Simulation summary

When the (101) surface of Ba2La4As3N2 (I4/mmm) (14.3 Å film) is calculated with PET-MAD-S 1.6 (machine-learned potential), the surface energy is 0.73 J m-2. We ran MACE-MPA-0 (machine-learned potential) on the (100) facet of ScHf2Si2 (scandium hafnium silicide) (P4/mbm) (14.0 Å film) and found that its surface energy is 2.06 J m-2. We ran LDA on the (100) facet of RhNiP (rhodium nickel phosphide) (P4/nmm) (5.2 Å film) (remark: doubtful: it includes the strain energy of another functional's geometry) and found that its surface energy is 2.18 J m-2. When the (110) surface of HgZnTe2 (I-42d) (11.1 Å film) is calculated with Stillinger-Weber (force field), the surface energy is 0.56 J m-2. When the (110) facet of CdSSeZn (Pmn21) (14.0 Å film) is calculated with Stillinger-Weber (force field), the surface energy is 0.80 J m-2. We ran MEAM (force field) on the (311) facet of Pd (Fm-3m) (10.5 Å film) and found that its surface energy is 1.73 J m-2. Experiment gives Pd (fcc, Fm-3m) a mean surface energy of 2.1 J/m². We ran PET-OMat-S (machine-learned potential) on the (101) facet of Ta-V-Fe compound TaV2Fe3 (P4/mmm) (10.7 Å film) and found that its surface energy is 2.82 J m-2. When the (100) facet of Ca-Mg-Rh compound Ca2MgRh2 (P4/mbm) (6.9 Å film) is calculated with LDA (remark: doubtful: it includes the strain energy of another functional's geometry), the surface energy is 1.31 J m-2. When the (10-10) facet of Po3Ra2Sr (P-3m1) (17.4 Å film) is calculated with PET-MAD-S 1.6 (machine-learned potential), the surface energy is 0.63 J m-2. We ran PBEsol on the (11-20) facet of MoCrC (molybdenum chromium carbide) (P3m1) (7.3 Å film) and found that its surface energy is 3.48 J m-2. We ran r2SCAN on the (100) facet of La4In2O (lanthanum indium oxide) (I4/mmm) (12.2 Å film) and found that its surface energy is 0.90 J m-2. We ran HSE06 on the (110) facet of Co-Pd-Al compound CoPd2Al3 (P4/mmm) (8.2 Å film) (remark: doubtful: it includes the strain energy of another functional's geometry) and found that its surface energy is 1.46 J m-2.